- tetragonal CaCl2F8 [P4/mcc]: r²SCAN net magnetization 0.00 μB per atom
- orthorhombic Be2PdBr6 [Pmna]: optB86b-vdW net magnetization 0.00 μB per atom